Calculated properties

Σ77 (8-23)[11-2] symmetric tilt grain boundary in CsCl-type IrAl; DFT-r2SCAN; minimum Al-Al distance: 2.54 angstrom; closest Al-Ir approach: 2.40 angstrom; minimum Ir-Ir distance: 2.47 angstrom
Σ51 (117)[1-10] symmetric tilt grain boundary in CsCl-type RhAl; DFT-r2SCAN; minimum Al-Al distance: 2.60 angstrom; closest Al-Rh approach: 2.42 angstrom; minimum Rh-Rh distance: 2.69 angstrom
asymmetrical tilt grain boundary Σ3 (771)/(113), rotation axis [1-10], in fcc Al; DFT-r2SCAN; minimum Al-Al distance: 2.73 angstrom